Computed values

crystal & space group & system & theory & remark & result \\
\hline
adsorbed CH$_{3}$OH on Ru(10-15) bearing 1.2 preadsorbed 2,4-dimethylpentadienyl (dmpd) groups per nm² & - & 1.69 nm² cell, dmpd: 2,4-dimethylpentadienyl & rev-vdW-DF2 & this method missed its lab check on clean surfaces & chemisorption or physisorption energy (negative if bound) -0.95 eV \\
TiSi2 & Cmcm & Co migration by the vacancy mechanism, on Ti's site, paired with a vacancy of Ti, axes a < c < b & r2SCAN & not checked against measurements & E$_{b}$(solute–vacancy), with E$_{b}$ > 0 for attraction 0.35 eV \\
OH-terminated bixbyite Y$_{2}$O$_{3}$(111) with a bridging OH density of 3.1 nm⁻² & - & surface Y atom (bonded to 5 O, and to F and O of the adsorbate; 1.6 Å below the adsorbate-free surface's top heavy atom) beside the adsorbed product of the step OH* + CF3COOH → O2CCF3* + H2O, at a coverage of 0.52/nm² & r2SCAN on r2SCAN+rVV10 geometries & the product may have lower forms & atoms-in-molecules (AIM) charge on Y in the ground state 2.20 e; final-state partial charge on Y from Bader analysis, including the charge of the core hole 2.51 e \\
h-boron nitride & - & B$_{N}$–H$_{i}$, at the measured lattice, charge 0, spin 1/2, about Cs symmetry, nucleus: N with 3 B at 1.45 Å, 3.26 Å from the atom with the most spin, mean of 2 alike & HSE06 & - & a$_{iso}$(¹⁴N) 2.20 MHz; ¹⁴N anisotropic hyperfine constant b (A∥ = a + 2b) 0.83 MHz; ¹⁴N quadrupole coupling constant e²qQ/h -0.10 MHz; EFG asymmetry parameter η 0.47; local spin population from Voronoi analysis 0.015 electrons; spin-up minus spin-down s occupation in the atom's PAW sphere 0.001 electrons \\
amorphous mixed oxide of indium, gallium and zinc in the atomic proportions 2:1:3 & - & Ga atom (bonded to 5 O; to 4 O without the defect; 3.79 Å from the defect) at interstitial H (charge +1; as a hydroxyl; nearest metals Zn at 2.4 Å, Zn at 2.5 Å, In at 2.5 Å, Ga at 2.7 Å and In at 2.7 Å) & r2SCAN & such values missed their lab check; a learned potential made the glass; includes a lasting rearrangement of the glass & quadrupole interaction constant C_Q of the ⁷¹Ga nucleus 14.4 MHz; EFG asymmetry parameter η 0.59 \\
α-cristobalite SiO$_{2}$(101) slab terminated by 4.9 single Si–OH groups per nm² of surface & - & etch step (*O)SnF3 + HF(g) → *OH + SnF4(g) (HF breaking the last Sn-O back bond; once the site has reacted with 2 HF; Sn in place of the reacting Si atom; the site also has a dative bond to *OH), lateral cell size: 1.63 nm² & RPBE//r2SCAN+rVV10 & r2SCAN+rVV10 missed its lab check on barriers & activation barrier relative to the adsorbed reactants 1.01 eV; TS energy relative to isolated reactants 0.63 eV; ΔE‡_rev (adsorbed products → TS) 0.52 eV; overall reaction barrier, taken as the greatest climb from any state to a later one on the energy profile including desorption 1.01 eV \\
reaction Rh(cod)(Cp)* → Rh(cyclo[CCHCHCHCH])(cod)* + H* on Rh(211) precovered with 7.3 CO per nm² & - & 1.78 nm² cell, cod: 1,5-cyclooctadiene & r2SCAN+rVV10//rev-vdW-DF2 & the same calculation in rev-vdW-DF2 missed its lab check on clean surfaces' barriers; the slab's lower magnetic state isn't used & E$_{TS}$ − E(gas-phase reactant) -1.62 eV; difference in gas-referenced transition-state energy between the covered and clean surfaces (covered − clean) 1.77 eV \\
aluminum nitride (AlN) & F-43m, cubic & Bi substituting for N at an intrinsic stacking fault (ISF) on (111), charge state 0 & r2SCAN (VASP) & - & Q$_{Bader}$(Bi), site nearest the fault plane -2.1 e; distance from Bi on the site closest to the fault plane to its nearest Al neighbor 2.378 Å; distance of the Bi atom from its nominal position when occupying the site nearest the fault plane 0.04 Å; net atomic charge of Bi from Bader analysis, far from the fault -2.0 e; shortest Bi–Al bond length far from the fault 2.372 Å; Bi off-site displacement (far from the fault plane) 0.02 Å \\
the reaction HfCp2Cl* → HfCpCl* + (Cp)* on Si-terminated HfSi(210) (axes b < c < a) & - & - & RPBE//rev-vdW-DF2 & - & activation energy from the adsorbed reactant 0.21 eV \\
clean W(110) & - & reaction Co(C5H5)(CO)* → Co(C5H5)* + CO* (further dissociation; following CoCp(CO)2 → Co(C5H5)(CO)* + CO*; the grafted Co is bonded to four W of the surface), 1.13 nm² simulation cell & rev-vdW-DF2//r2SCAN+rVV10 & not checked against measurements; its electronic state is in doubt & E$_{a}$ 0.46 eV \\
zinc-blende InP & F-43m & Ru on In's site, net spin 0 μB at charge +1 and 1 μB at charge 0 & r2SCAN & such barriers missed their lab check, and real ones can be far lower & Marcus activation energy for electron capture by the defect in charge state +1 0.05 eV; classical hole-capture energy barrier from the crossing of the configuration-coordinate curves, initial charge 0 0.53 eV; Marcus barrier height for hole trapping at the defect with charge 0 0.44 eV \\
amorphous InGaZnO$_{4}$ bearing 6.9 OH groups per square nanometer & - & surface O atom (bonded to Ga and In, and to Ta of the adsorbate; 0.4 Å below the adsorbate-free surface's top heavy atom) beside the adsorbed product of the step O-Ta(NMe2)4* + H2O → O-Ta(NMe2)3(OH)* + HNMe2 (earlier: Ta(NMe2)5 binds at O-H and loses NMe2 as HNMe2), at a coverage of 0.86/nm² & r2SCAN+rVV10 & one small patch, and a learned potential made the glass; the surface is metastable, as it has a lower form; the product may have lower forms & O-Ga bond distance 1.96 Å; O-In bond distance 2.11 Å; O–Ta(ads) bond length 2.04 Å \\
fluorine-terminated rutile SnO$_{2}$(110), terminal F 4.7 nm⁻², bridging F 4.7 nm⁻² & - & etch step *SnF2 + HCl(g) → *SnF2-Cl + H (on 1 O) (HCl splitting its H-Cl bond), initial-state d(Sn–O) = 2.02, 2.02, 2.03, 2.03 Å, d(Sn–F) = 2.08, 2.08 Å, 1.29 nm² surface cell & HSE06-D3(BJ)//r2SCAN+rVV10 & not checked against measurements; sensitive to the slab's thickness & ΔE$_{rxn}$ from isolated reactants to product 0.95 eV \\
Ru substituted on the Al sublattice at the Al-terminated θ-CuAl$_{2}$(001) ‖ O-terminated α-quartz SiO$_{2}$(0001) coincidence interface & - & one solute atom per 1.08 nm², with SiO$_{2}$ strained 3.5% and -0.4% to fit a 3:5 surface-cell match at 15° rotation & r2SCAN & this method missed its lab check; an idealized interface, with no sites tried inside the SiO2; the partner has distorted; a lower, rearranged form isn't counted; may depend strongly on the coverage; the conductor would break within itself first; the fracture surfaces are metastable; the bare oxygen-rich face may have a lower form & Rice-Wang embrittlement energy per solute atom, signed negative for embrittlers and positive for cohesion enhancers, solute ending up on the CuAl$_{2}$ fracture surface 0.37 eV; change in work of separation per unit area, solute on the CuAl$_{2}$ fracture surface 0.05 J m⁻² \\
non-crystalline In-Zn oxide of metal composition In:Zn = 1:2 & - & O atom (bonded to 4 Zn; to 5 Zn without the defect; 2.51 Å from the defect) at an O vacancy with one H 2.9 Å away (charge -1; as H on metal; the missing O was bonded to 4 Zn; the metals nearest to the vacant site are Zn at 1.5 Å, Zn at 1.6 Å, Zn at 1.8 Å, Zn at 2.3 Å and Zn at 3.2 Å) & r2SCAN & not checked against measurements; a learned potential made the glass; it may ionize in a larger cell; metals trap two of the electrons, and in HSE06 such forms are almost never as stable as charge +1; without the cell's charged background, about 0.2 eV higher per unit of positive charge; with the core hole its sign may differ & O 1s XPS binding energy shift (initial-state approximation) referenced to the mean of all O sites in the defect-free film -0.07 eV; initial-state ΔBE(O 1s) vs. the same atom without the defect -0.06 eV \\
Al/V co-substituted Pca2₁ ZrO$_{2}$ (Al on 3.12% of cation sites, V on 3.12% of cation sites) & - & fully relaxed, single Zr$_{30}$AlVO$_{64}$ SQS & PBEsol & not checked against measurements & Hill average of the bulk modulus, K$_{H}$ 188 GPa; Hill average of the shear modulus, μ$_{H}$ 90 GPa \\